First-principles data

With DFT-PBEsol, we obtain for random substitution of nickel by silicon in NiSi2 [Fm-3m, no. 225] (2.9 per 100 lattice sites, or 9% of the Ni sites) an rms displacement u_rms of atoms from their lattice sites of 0.10 Å and a largest principal strain against the perfect crystal at equal volume (in any cell, uncertain by up to 2 points) of 1.5 %. With DFT-PBEsol, we obtain for random substitution of nitrogen by chlorine in TaN [P-6m2, no. 187] (11.8 per 100 lattice sites, or 24% of the N sites) (remark: the lattice partly rebuilt itself on relaxing; a cell changed shape, which a film might not allow; not fully relaxed) an rms displacement u_rms of atoms from their lattice sites of 0.31 Å and a largest principal strain against the perfect crystal at equal volume (in any cell, uncertain by up to 2 points) of 7.5 %. With DFT-PBEsol, we obtain for randomly placed Al vacancies in IrAl [Pm-3m] (6.1 per 100 lattice sites, or 12% of the Al sites) an rms displacement u_rms of atoms from their lattice sites of 0.06 Å and a largest principal strain against the perfect crystal at equal volume (in any cell, uncertain by up to 2 points) of 0.2 %. With DFT-PBEsol, we obtain for random substitution of aluminum by nickel in NiAl [Pm-3m, no. 221] (2.8 per 100 lattice sites, or 6% of the Al sites) an rms displacement u_rms of atoms from their lattice sites of 0.04 Å and a largest principal strain against the perfect crystal at equal volume (in any cell, uncertain by up to 2 points) of 0.4 %. With DFT-PBEsol, we obtain for randomly placed S atoms on C sites in WC [P-6m2] (11.8 per 100 lattice sites, or 24% of the C sites) an rms displacement u_rms of atoms from their lattice sites of 0.10 Å and a largest principal strain against the perfect crystal at equal volume (in any cell, uncertain by up to 2 points) of 0.2 %. With DFT-PBEsol, we obtain for randomly placed P atoms on Si sites in MoSi2 [I4/mmm] (12.2 per 100 lattice sites, or 18% of the Si sites) an rms displacement u_rms of atoms from their lattice sites of 0.03 Å and a largest principal strain against the perfect crystal at equal volume (in any cell, uncertain by up to 2 points) of 0.2 %. Calculations on random substitution of hafnium by tantalum in HfN [Fm-3m, no. 225] (2.9 per 100 lattice sites, or 6% of the Hf sites) with DFT-PBEsol yield an rms displacement u_rms of atoms from their lattice sites of 0.02 Å and a largest principal strain against the perfect crystal at equal volume (in any cell, uncertain by up to 2 points) of 0.3 %. Calculations on O atoms randomly occupying interstitial sites in Ti [P63/mmc, no. 194] (6.2 per 100 lattice sites) with DFT-PBEsol yield an rms displacement u_rms of atoms from their lattice sites of 0.03 Å, a largest principal strain against the perfect crystal at equal volume (in any cell, uncertain by up to 2 points) of 0.2 % and a mean number of titanium neighbours around an interstitial of 6. With DFT-PBEsol, we obtain for random substitution of aluminum by sulfur in RuAl [Pm-3m, no. 221] (2.8 per 100 lattice sites, or 6% of the Al sites) an rms displacement u_rms of atoms from their lattice sites of 0.08 Å and a largest principal strain against the perfect crystal at equal volume (in any cell, uncertain by up to 2 points) of 0.2 %. With DFT-PBEsol, we obtain for C atoms randomly occupying interstitial sites in NiSi [Pnma, no. 62] (3.1 per 100 lattice sites, begun on the site that a DFT search chose) (remark: the interstitials may not be on their most stable site) an rms displacement u_rms of atoms from their lattice sites of 0.15 Å, a largest principal strain against the perfect crystal at equal volume (in any cell, uncertain by up to 2 points) of 2.4 %, a mean number of silicon neighbours around an interstitial of 2.8 and a mean number of nickel neighbours around an interstitial of 3. Calculations on random substitution of tantalum by ruthenium in TaC [Fm-3m, no. 225] (2.9 per 100 lattice sites, or 6% of the Ta sites) with DFT-PBEsol yield an rms displacement u_rms of atoms from their lattice sites of 0.04 Å and a largest principal strain against the perfect crystal at equal volume (in any cell, uncertain by up to 2 points) of 0.2 %. Calculations on randomly placed Re vacancies in Al6Re [Cmcm] (6.1 per 100 lattice sites, or 43% of the Re sites) with DFT-PBEsol (remark: the perfect host distorts too) yield an rms displacement u_rms of atoms from their lattice sites of 0.21 Å and a largest principal strain against the perfect crystal at equal volume (in any cell, uncertain by up to 2 points) of 2.0 %.